Task: estimate the PET-OMAD-S+D3(BJ) (machine-learned potential) result for Al3Ga2InP2Sb4 [P1].
Answer: G_VRH 28.48 GPa, Young's modulus (Voigt–Reuss–Hill average) 73.85 GPa, highest zone-center phonon frequency of the computed cell 411.7 cm⁻¹, energy of mixing ΔE_mix (reference states: InGa2Al3Sb6 and InGa2Al3P6, both in space group R3) 29.01 meV per atom, Poisson's ratio (Voigt–Reuss–Hill average) 0.296 and calculated Vickers hardness (empirical relation) 4.301 GPa

Q: What does r2SCAN+rVV10 give for Ge substituting for Co in Mn2CoAl [F-43m] (1 in 8) (remark: doubtful: the run may have ended in a false, metastable or unconverged electronic or spin state)?
A: The ΔE_sub is 1.08 eV.

Task: estimate the HSE06 hybrid DFT result for AuCo2CuNiPt3 [P-1].
Answer: total magnetic moment per atom 0.71 Bohr magnetons per atom

Q: What does HSEsol+SOC give for the (001) facet of potassium dithiomolybdate [C2/c] (4.1 Å thick layer)?
A: The calculated energy band gap is 3.56 eV.

Task: estimate the PET-OMAD-S (machine-learned potential) result for LiPdScSn [F-43m].
Answer: wavenumber of the lowest-lying optical phonon at the Brillouin zone centre (negative if imaginary) 144.1 cm⁻¹

Q: What does DFT (PBEsol) give for the (100) surface of ZrPS [P4/nmm] (7.1 Å film)?
A: The density of states N(E) averaged over approximately EF ± 0.2 eV is 0.339 states/eV per atom.

Q: What does r2SCAN+rVV10 give for a neutral iron-site vacancy (V(Fe)) (site 2 of 2) in FeO5PZn [P-1] (32-atom supercell)?
A: The net spin magnetisation per cell is 4 Bohr magnetons and the maximum local spin moment is 3.265 Bohr magnetons.

Task: estimate the r2SCAN+SOC result for the (10-10) facet of Mo3W5 [R32] (6.1 Å thick layer).
Answer: electron work function 4.47 eV

Task: estimate the HSE06 hybrid DFT result for scandium incorporated on the lanthanum sublattice (Sc(La)) in CuLaO3 [R-3c] (1 of 8 replaced).
Answer: density of states N(E) averaged over approximately EF ± 0.4 eV 0.186 states/eV per atom

Task: estimate the PET-OMat-S (machine-learned potential) result for the (001) facet of SiSn [I2_13] (slab thickness 3.6 Å, H-passivated).
Answer: surface formation energy with respect to the bulk and H2 molecules 0.073 J/m2

Task: estimate the HSE06 hybrid DFT result for the (11-20) facet of Ni3Si4 [R-3m] (7.2 Å thick layer).
Answer: density of states N(E) averaged over approximately EF ± 0.2 eV 0.302 states/eV per atom

Task: estimate the PBEsol+D3(BJ)+SOC result for the (100) facet of AgBaNaSe4Sn [I-4] (3.7 Å thick layer).
Answer: calculated minimum vertical band gap 2.030 eV

Task: estimate the r2SCAN+D3(BJ) result for the (010) surface of Ag2CdSiSeTe3 [Cm] (4.4 Å film) (remark: doubtful: it includes the strain energy of another functional's geometry).
Answer: surface energy σ 0.42 J/m2

Q: What does TASK give for a neutral indium-site vacancy (V(In)) (site 2 of 4) in AlAs3In4P2 [P1] (30-atom supercell) (remark: doubtful: the moment doesn't fit the electron count, so bands are partly filled on this k-mesh)?
A: The net spin magnetisation per cell is 1.226 Bohr magnetons and the maximum local spin moment is 0.291 Bohr magnetons.

Q: What does r2SCAN meta-GGA give for the (11-20) facet of C4VWZr2 [R3m] (4.7 Å thick layer)?
A: The surface energy σ is 3.07 J/m2.

Q: What does r2SCAN meta-GGA give for Al substituting for Cd (site 1 of 2) in MgCd2Zn2O5 [Cm] (1 in 10)?
A: The unit cell dimension a is 11.09 Å, the unit-cell edge length b is 3.341 Å, the c lattice constant is 8.217 Å, the ⟨d⟩ from the doped site to its 4 NNs is 1.796 Å and the atomic volume change ΔΩ/Ω0 is -1.563 %.

Q: What does SOGGA give for a (100) film of rhodium monoarsenide (~11 Å thick, outermost As replaced by Sb)?
A: The electron work function is 4.47 eV.

Q: What does optB88-vdW give for the (010) surface of ScRh6Ga5 [Cmmm] (12.8 Å film) (remark: doubtful: it includes the strain energy of another functional's geometry)?
A: The surface energy σ is 1.37 J/m2.

Task: estimate the r2SCAN meta-GGA result for the (001) facet of potassium permanganate [Pnma] (3.7 Å thick layer).
Answer: ionization potential 7.80 eV

Task: estimate the HSE06 hybrid DFT result for the (001) facet of Ni8Sb [I4/mmm] (3.6 Å thick layer).
Answer: calculated energy band gap 0.00 eV

Q: What does N12 give for cobalt incorporated on the platinum sublattice (Co(Pt)) (next to 8 Ni and 4 Pt) in Ni5Pt3 [Cmmm] (1 of 12 replaced) (remark: doubtful: it includes the strain energy of another functional's geometry)?
A: The ΔE_sub is 0.09 eV.

Task: estimate the EV93 result for the neutral palladium self-interstitial (Pd(i)) in Bi2Pd5 [P-1] (28-atom supercell).
Answer: density of states N(E) averaged over approximately EF ± 0.4 eV 0.506 states/eV per atom

Task: estimate the DFT (PBEsol) result for La5NS4 [I4/mmm].
Answer: atomic volume 23.3 Å³ per atom

Task: estimate the r2SCAN meta-GGA result for tellurium incorporated on the bromine sublattice (Te(Br)) (site 1 of 3) in sodium tetrabromogallate [Pnma] (1 of 16 replaced).
Answer: net spin magnetisation per cell 1 Bohr magnetons and maximum local spin moment 0.459 Bohr magnetons